crystal & theory & remark & Ru-P separation at the saddle point for the dissociating bond [Å] & modulus of the imaginary harmonic frequency of the transition structure on a rigid slab [cm^-1] & net Bader charge on the adsorbate in the activated complex [e] & zero-point energy correction to the forward activation energy [eV] \\
\hline
RuH$_{2}$(PF$_{3}$)$_{3}$(ads) → RuH$_{2}$(PF$_{3}$)$_{2}$(ads) + PF$_{3}$(ads) on RuAl(100) with Al termination & rev-vdW-DF2 & - & 2.60 & 167 & -1.59 & -0.01 \\
splitting of RuH(PF$_{2}$)(PF$_{3}$)* into co-products RuH(PF$_{3}$)* and PF$_{2}$* on the (0001) face of ruthenium & rev-vdW-DF2 & the barrier may be too low, as DFT didn't follow the whole path; an earlier saddle may be higher & 3.16 & 22 & -0.34 & -0.03 \\